DFT (PBEsol) gives the (110) surface of Cs2NaTiF6 in Fm-3m (12.3 Å film) a net magnetization of 0.10 μB per atom. r2SCAN meta-GGA gives the (100) surface of LaTiAlGe2 in I-4m2 (8.1 Å film) an E_surf of 1.39 J/m2. DFT-LDA predicts that beta-barium hexafluorozirconate (remark: doubtful: it includes the strain energy of another functional's geometry) has a formation energy per atom of -4.08 eV per atom. r2SCAN meta-GGA gives neutral antisite hafnium on the copper sublattice (Hf_Cu) (site 2 of 2) in Cu3GaHf2 in #69 (pure-element reservoirs, 36-atom supercell) an E_f of 0.39 eV. r2SCAN meta-GGA gives Y2Pd6Sb3 in P-62m a cell volume per atom of 20.6 Å³/atom. HSE06 hybrid DFT predicts that neutral antisite tellurium on the cadmium sublattice (Te_Cd) (site 2 of 2) in BeCd2Te8Zn5 in #160 (supercell size: 48 atoms) has an average outward breathing displacement of the defect's nearest neighbours of 0.115 Å and a largest host-atom relaxation distance of 0.576 Å. r2SCAN meta-GGA predicts that an antimony atom occupying a silicon lattice site (Sb_Si) in NiSi2Sr in #166 (1-in-16 replacement) has a DOS within ~0.4 eV of EF of 0.309 states/eV per atom. MACE-MPA-0 (machine-learned potential) gives a zinc atom occupying an aluminum lattice site (Zn_Al) in AlCoY2 in #123 (1-in-8 replacement) a substitution energy E_sub of 0.12 eV.